[r2SCAN+rVV10] (101) surface of α-cristobalite SiO2 with 4.9 Q³ silanols/nm², loss peak (mostly the O-H stretch of weakly hydrogen-bonded OH bonded to Si; the higher in wavenumber of 2 such) in the infrared difference spectrum (after less before, reacting groups only, field normal to the surface, 20 cm-1 line width) of the step O-H* + RuCpEt(CO)2 → O-Ru(C5H5)(CO)2* + C2H6, 1.6 nm² cell (remark: such values missed their lab check in r2SCAN+rVV10; the product may have lower forms): harmonic wavenumber = 3773 1/cm